First-principles data

amorphous In-Ga mixed oxide with a molar In-to-Ga ratio of 1:5, O atom (bonded to 3 Ga; 2.44 Å from the defect) at an O vacancy holding two H (charge +2; as one H on metal and a hydroxyl; the missing O was bonded to 3 Ga; nearest metals Ga at 1.9 Å, Ga at 1.9 Å, Ga at 3.1 Å, Ga at 3.8 Å and Ga at 3.9 Å) / HSE06 on r²SCAN geometries (remark: such values missed their lab check; a learned potential made the glass) / nuclear quadrupole coupling constant C_Q of ¹⁷O 5.76 MHz
α-cristobalite SiO2(101) with 4.9 F per nm², ligand transfer F* + SiHCl(CH3)2 → H* + SiFCl(CH3)2, which hands H to a top Si atom (originally bonded to 3 O and 1 F), 1.63 nm² cell / r²SCAN+rVV10 / H-Si separation at the saddle point (bond formed in the reaction) 1.59 Å / Si-F separation at the saddle point (bond formed in the reaction) 1.89 Å / interatomic Si-H distance in the activated complex (bond cleaved by the reaction) 1.74 Å / interatomic F-Si distance in the activated complex (bond cleaved by the reaction) 1.83 Å / lower bound on the imaginary-mode wavenumber of the transition state 113 cm-1
Sn–N bond cleavage in Sn(OH)<sub>3</sub>-NHSn(OH)<sub>3</sub> (a cluster model of an oxidized tin nitride surface) by OH⁻ in aqueous solution, 3 further explicit waters, etchant at 1 mol/L, hydrolysis / PBE0-D3(BJ)/SMD//B3LYP-D4 (remark: this method missed its lab check; the change with temperature is unreliable; the metal has fewer neighbors than in many solids, so may react far more easily than its film; the metal may hold too few waters; ωB97M-V's barriers on metals are below measured ones; forms with a further bridge, which can be much lower, were left out) / log10(k<sub>Eyring</sub>/s⁻¹) per bond at 80 °C with 1 mol/L etchant 3.7
O-vacancy defect in a-In-Sn-Zn-O of metal composition In:Sn:Zn = 4:1:1 (atomic), mean over sites, Fermi level at the conduction band minimum, against ½O2 / r2SCAN meta-GGA (remark: a learned potential made the glass; not checked against measurements; some of its traps are shallow in r2SCAN, and may ionise in a larger cell; at some sites another trap is over 1 eV lower) / formation energy in charge state 0 3.41 eV
NH<sub>3</sub>* + Cl* → NH<sub>2</sub>* + HCl* on Al/Cu-terminated θ-CuAl<sub>2</sub>(101) / harmonic transition-state theory on rev-vdW-DF2 (remark: this method missed its lab check on barriers) / log₁₀(k<sub>1</sub>/s⁻¹), forward step, per site with θ = 1 for each adsorbed reactant, T = 200 °C -0.7 / log₁₀(k<sub>1</sub>/s⁻¹), forward step, per site with θ = 1 for each adsorbed reactant, T = 300 °C 1.7 / log₁₀(k<sub>1</sub>/s⁻¹), forward step, per site with θ = 1 for each adsorbed reactant, T = 400 °C 3.4 / log10(k<sub>rev</sub>/s⁻¹) at 300 °C, per site at unit coverages 10.6
rhombohedral perovskite lanthanum aluminum oxide, H-Ca pair (H<sub>i</sub>–Ca<sub>La</sub>), in its lowest form at each charge / HSEsol (remark: rough, as the host's stress is far from linear; the pair may not be bound; not checked against measurements) / ∂(ε(0/-2) − E<sub>VBM</sub>)/∂P 11 meV/GPa / linear pressure coefficient of E<sub>CBM</sub> − ε(0/-2) -22 meV/GPa
rhombohedral barium titanium oxide (R3m), P-on-O substitution, in the growth that favours it most, with chemical potentials relative to the elements of -0.36 eV for P and -4.17 eV for O / r²SCAN with HSE06 band edges (remark: not checked against measurements) / formation energy at the VBM for charge state +4 -6.20 eV / formation energy at the VBM for charge state +3 -4.43 eV / formation energy at the VBM for charge state +2 -1.34 eV / formation energy at the VBM for charge state +1 1.08 eV / formation energy at the VBM for charge state 0 3.75 eV / formation energy at the VBM for charge state -1 6.34 eV
reactant complex of the gas-phase oxidative addition Rh(C2H4)(acac) + HBr → RhH(C2H4)(acac)Br, singlet; acac: acetylacetonate / ωB97M-V//ωB97X-D3(BJ) (remark: not checked against measurements) / enthalpy relative to the separated reactants at 298 K -73.0 kJ mol⁻¹
m-hafnium dioxide, vacancy-Si pair (V<sub>O</sub>–Si<sub>Hf</sub>), on the O site with 3 Hf neighbours at a mean 2.08 Å, net spin 1 μB at charge +1 and 0 μB at charge 0, in a metastable form at charge +1 / HISS (remark: one charge is never the lowest (negative U); the host also self-traps holes; such values missed their lab check) / PL FWHM (0 K, hole capture, initial charge 0) 0.60 eV
a shorted capacitor of polar (Pca21) Hf0.5Zr0.5O2 (001) between W(110) electrodes, 8 cation planes thick, ordered alloy, bcc W strained to fit the film, abrupt single-domain model, polarization counted from cubic fluorite, with Hf in place of all the outermost cations at its top interface, polarized away from the top interface, planes counted from the interface that the polarization points away from / r²SCAN+rVV10 (remark: not checked against measurements) / avg. cation Bader charge, cation plane no. 7 2.66 e / avg. cation Bader charge, cation plane no. 8 2.28 e
orthorhombic nickel monosilicide (NiSi) (Pnma), iodine trapped by the silicon vacancy, I next to 6 Ni and 3 Si, including the vacancy's formation, I taken from I2 gas, removed Si referred to the pure element / r²SCAN+rVV10 on rescaled r²SCAN geometries (remark: not checked against measurements) / heat of solution without zero-point correction 3.98 eV / solution energy with zero-point vibrational energy (ZPVE) evaluated at the r2SCAN level 4.01 eV
bare Ta(110) surface, ordered monolayer of the carboxylic acid C3H6O2 (R-COOH → RCOO* + ½ H2, R = ethyl), 5.21 molecules per nm², 2 per cell / BEEF-vdW on rev-vdW-DF2 geometries (remark: this kind of calculation missed its lab check; such changes were mostly too negative; a carboxylate has bent over, and binds through its carbon too) / work function shift ΔΦ on coating -1.17 eV